When MgCdZn2S4 (space group P3m1) is calculated with PBE, the conduction-band effective mass is 0.18 m₀.
When MgO₄Zn₃ (space group P3m1) ((0001) in-plane biaxial strain of +3%) is calculated with PBE, the conduction-band effective mass is 0.19 m₀.
When cubic PZO is calculated with PBE, the conduction-band effective mass is 0.28 m₀.
When HfO₆Pb₂Sn (space group Pmm2) is calculated with PBEsol, the conduction-band effective mass is 0.33 m₀.
We ran LAK on α-O₈P₂Sr₃ (space group R3̄m) (uniaxially strained by +2% along [112̄0]) and found that its conduction-band effective mass is 0.46 m₀.
When MgGa2S2Se2 (space group C2) (+1.5% biaxial strain in the (001) plane) is calculated with PBE, the conduction-band effective mass is 0.21 m₀.
We ran GLLB-SC on Ga2AlN3 (space group P3m1) and found that its conduction-band effective mass is 0.22 m₀.
We ran PBE on LaYO₃ (lanthanum yttrium oxide) (space group P3m1) ((101̄0) in-plane biaxial strain of +4.5%) and found that its conduction-band effective mass is 0.95 m₀.